First-principles data

TiSi2 (No. 63) (0.2 at% Si above stoichiometry) was studied in PBEsol + dilute-defect thermodynamics (remark: the same calculation in r2SCAN missed its lab check on diffusion in compounds), where its effective activation energy at 300 °C of diffusion by the Si vacancy, formation plus migration (along c) equals 1.85 eV and its effective activation energy at 300 °C of diffusion by the Si interstitial, formation plus migration (along c) equals 4.77 eV. Within binary-encounter-Bethe (BEB) theory on Hartree-Fock orbitals with an ωB97M-V threshold, gaseous Mg(NEtMe)(OH) (name: (ethylmethylamido)(hydroxo)magnesium) (remark: not checked against measurements) is found to have an electron-impact ionization rate coefficient (Maxwellian electrons, kT = 2 eV) of 7e-16 m³/s, an electron-impact ionization rate coefficient (Maxwellian electrons, kT = 3 eV) of 4.1e-15 m³/s, an electron-impact ionization rate coefficient (Maxwellian electrons, kT = 5 eV) of 2.2e-14 m³/s and an electron-impact ionization rate coefficient (Maxwellian electrons, kT = 10 eV) of 1.1e-13 m³/s. Within ωB97M-V//ωB97X-D3(BJ), the gas-phase DEA channel Ta(SH)4 + e⁻ → Ta(SH)3⁻ (rearranged) + SH (remark: not checked against measurements) is found to have a thermochemical threshold energy at 0 K of 0.34 eV. An O atom (bonded to 3 W at 2.09 to 2.15 Å and 1 Hf at 2.25 Å; 1.4 Å outside the electrode's outer plane) in a stack of amorphous HfO2 sandwiched between W(110) electrodes with 6.2 additional O atoms/nm² was studied in r²SCAN ΔSCF (remark: atoms' shifts narrowly missed their lab check; one small model of the interface; the stack has a lower, rebuilt form; the shift's zero is unsure by a few tenths of an eV), where its core-level O 1s binding-energy shift (relative to the mean line 3 to 5.5 Å from the metal in the amorphous HfO2) equals 0.02 eV. Within RPBE ΔSCF on r²SCAN+rVV10 geometries, a surface Ti atom (bonded to 5 N, and to Si of the adsorbate; 0.1 Å below the adsorbate-free surface's top heavy atom) beside reacted SiHCl3 (split into Cl2HSi (on Ti) and Cl (on Ti)) on clean TiN(100) (θ = 0.86 nm⁻²) (remark: its lab check passed, but had no case like this; its calibration, in a metal, may not carry over; other products may be lower) is found to have a core-level Ti 2p3/2 binding energy (from the Fermi level, calibrated to one measured line) of 454.74 eV. An Al atom (bonded to 4 Mo of the surface) of the adsorbed product of the step AlMe* → Al* + Me* (earlier: AlMe3 monomer dissociates at its bond to Me, then the fragment gives Me to the face) on bare Mo(110) slab (θ = 0.89 nm⁻²) was studied in RPBE ΔSCF on r²SCAN+rVV10 geometries (remark: not checked against measurements; the product may have lower forms), where its core-level Al 2p3/2 binding-energy shift (relative to Al bonded to 3 C in gaseous AlMe3, after adding the adsorbate-free surface's work function) equals -3.00 eV. ZnO (P63mc) with Ga on 6.25% of the Zn sites (2.6×10²¹ cm⁻³) (periodic array of neutral dopants, at the undoped r2SCAN lattice, no spin-orbit coupling) was studied in r2SCAN (remark: not checked against measurements), where its Fermi level above the conduction band edge equals 1.773 eV. Ti on Ga's site in ZnInGaO4 (R3m) (ordered model, charge +1, no free-carrier scattering, 1e20 defects/cm³) was studied in HSE06 (partly with r²SCAN force constants) + T-matrix and Boltzmann transport (remark: the same calculation in r2SCAN missed its lab check on dopants that give free carriers; the defect's scattering is probably a little low; the real, disordered material conducts heat much less well), where its mean phonon-defect scattering rate from the force-constant change alone (0.5 THz) equals 0.0040 ns⁻¹, its mean phonon-defect scattering rate from the force-constant change alone (1 THz) equals 0.056 ns⁻¹, its mean phonon-defect scattering rate from the force-constant change alone (1.5 THz) equals 0.26 ns⁻¹, its mean phonon-defect scattering rate from the force-constant change alone (2 THz) equals 0.84 ns⁻¹, its mean phonon-defect scattering rate from the force-constant change alone (3 THz) equals 24 ns⁻¹ and its mean phonon-defect scattering rate from the force-constant change alone (4 THz) equals 16 ns⁻¹. Mo on Al's site in α-Al2O3 (R-3c) (neutral, 3 unpaired electrons, 1e20 defects/cm³, averaged over directions) was studied in PBEsol (partly with r²SCAN force constants) + T-matrix and Boltzmann transport (remark: the same calculation in r2SCAN missed its lab check; leaves out scattering by the defect's spin or reorientation), where its reduction of the lattice thermal conductivity at 300 K equals 22 % and its added thermal resistivity at 300 K equals 7.8 m K/kW. The reaction Zn* + 2 F* + 2 Hacac(g) → Zn vacancy + Zn(acac)2(g) + 2 HF(g) at a top Zn atom (originally bonded to 4 F and 1 O) on fluorinated wurtzite ZnO(10-10), with 11.9 F per nm² (1.34 nm² cell) was studied in HSE06-D3(BJ)//r²SCAN+rVV10 (remark: r2SCAN+rVV10 missed its lab check on which materials etch; the surface is metastable, as it has a lower form), where its overall reaction energy per atom removed equals 1.49 eV. Within r²SCAN+rVV10, O2 adsorbed on fluorinated anatase TiO2(101), with 5.2 terminal F and 5.2 bridging F per nm² (not dissociated, surface concentration 0.86E14 cm-2) is found to have a net Bader charge on the adsorbate of 0.00 e, a vacuum level shift on adsorption of -0.03 eV and a magnitude of the adsorbate's Hirshfeld spin moment of 1.99 μB. Within rev-vdW-DF2//r²SCAN+rVV10, SnCl4 adsorbed on amorphous SiO2 with 4.1 OH per nm² (1.45 nm² cell) (remark: not checked against measurements; one patch of a glass that a learned potential made; the slab has a lower form) is found to have a molecular adsorption energy (negative if bound) of -0.60 eV. Within r2SCAN, an O atom (neighbours Zn at 1.94 Å (which has 4 O), Zn at 2.14 Å (5 O), In at 2.16 Å (6 O), In at 2.17 Å (4 O); 3.04 Å from the defect) at an O vacancy (charge +1; the missing O was bonded to 4 In; nearest metals In at 1.9 Å, In at 2.1 Å, In at 2.4 Å, In at 2.9 Å and In at 3.7 Å) in amorphous In-Zn oxide (In:Zn = 5:1) (remark: not checked against measurements; a learned potential made the glass; it may ionize in a larger cell; this form is never the stable one in HSE06) is found to have an isotropic ¹⁷O hyperfine coupling of -44.1 MHz, a principal ¹⁷O hyperfine value (smallest in size) of -34.2 MHz, a principal ¹⁷O hyperfine value (middle in size) of -34.4 MHz and a principal ¹⁷O hyperfine value (largest in size) of -63.9 MHz. V_O in TiN(001)/a-Ta2O5/TiN(001) with 5.2×10¹⁴ cm⁻² extra O (within the amorphous Ta2O5 layer, d = 8.4 Å from the electrode's outermost plane, interface 2, 3 Ta neighbours, 8.6×10¹³ cm^-2) was studied in r2SCAN (remark: one site in one model), where its charge state at the electrode's Fermi level equals 2 e, its number of Bader electrons that the electrode gains from the defect equals 0.58 and its shortest distance across the vacancy, Ta-Ta equals 3.48 Å. He migration by the interstitial mechanism in Ir (Fm-3m) (under 1 bar of He, as if the solution stayed dilute and no compound formed) was studied in r²SCAN + harmonic transition-state theory (remark: not checked against measurements), where its log10 of the permeability in atoms/(m s) (100 °C) equals -76.2, its log10 of the permeability in atoms/(m s) (400 °C) equals -34.9 and its log10 of the permeability in atoms/(m s) (800 °C) equals -15.9. the surface reaction SiHF3_ads → SiF3_ads + H_ads on single-crystal Ru(0001) was studied in optB88-vdW//rev-vdW-DF2 (remark: not checked against measurements), where its reaction energy (each species adsorbed separately) equals -1.30 eV. A C atom (bonded to 3 H and C) of intact adsorbed EtOH on bare Co(0001) slab (θ = 1.19 nm⁻²) was studied in r²SCAN ΔSCF on r²SCAN+rVV10 geometries (remark: the hole is probably overscreened in this small cell), where its core-level C 1s binding energy (from the Fermi level, calibrated to one measured line) equals 284.98 eV. Within ωB97M-V//r²SCAN+rVV10, the reaction aniline → NHPh* + H* (by N-H scission) on hydroxylated (0001) surface of hexagonal La2O3 with 10.0 OH groups per nm² (cell footprint 1.20 nm²) (remark: r2SCAN+rVV10 missed its lab check on barriers; the slab has a lower form; the surface has many forms, and lower ones may exist) is found to have a transition-state energy (relative to the separated reactants) of -0.62 eV. Within optB86b-vdW on r²SCAN geometries, vacancy-assisted Cu migration in TiAlN2 (No. 141) (alloy with ordered site occupancy, diffusing atom at a N lattice site, forming a pair with a missing N atom) (remark: not checked against measurements; activation energies built on it missed their lab check) is found to have a migration barrier (in all three dimensions) of 3.43 eV and a top of the highest hop in which the guest moves (above the lowest guest-vacancy pair) of 1.67 eV. Within a collision-limit estimate on CCSD(T)//PBE0-D3(BJ), the gas-phase reaction CoCp(CO)(SMe2) → CoCp(CO) + Me2S (remark: not checked against measurements; a ground state's spin is unsure; a large T1 diagnostic) is found to have a log10 of an upper bound on the high-pressure rate constant in s⁻¹ (200 °C) of 6.6, a log10 of an upper bound on the high-pressure rate constant in s⁻¹ (300 °C) of 8.9 and a log10 of an upper bound on the high-pressure rate constant in s⁻¹ (400 °C) of 10.5. Within r²SCAN+rVV10, ruthenium cluster (n = 6) on a bare WC(0001) substrate with an tungsten-terminated surface (lowest-energy geometry found, no chemical reaction with the support) (remark: this method missed its lab check; a larger cell may hold a lower, longer shape) is found to have an energy to split into adsorbed clusters of 4 and 2 atoms of 1.64 eV. the reaction CH3* → CH2* + H* on Al-terminated RuAl(100) precovered with 7.4 CH3 per nm² (1.07 nm² of surface per periodic cell) was studied in RPBE//rev-vdW-DF2 (remark: not checked against measurements; the layer rearranges into a higher form than its reference, and a lower one may exist), where its reaction energy (each species adsorbed separately) equals 0.60 eV. Within HSE06-D3(BJ)//r²SCAN+rVV10, the reaction Hf(CF3COO)4* + 4 H* (on O) → Hf vacancy holding 4 H + Hf(CF3COO)4(g) at a top Hf atom (originally bonded to 5 O) on uncovered amorphous HfO2 surface (simulation cell with a 1.19 nm² cross-section parallel to the surface) (remark: not checked against measurements; a state may be metastable; crowded by its periodic images; one patch of a glass that a learned potential made) is found to have a desorption energy of the etch product of 4.30 eV. Mn on Al's site in wurtzite AlN (P63mc) (charge -1, 5 unpaired electrons) was studied in r2SCAN, where its displacement of Mn from the lattice site equals 0.02 Å.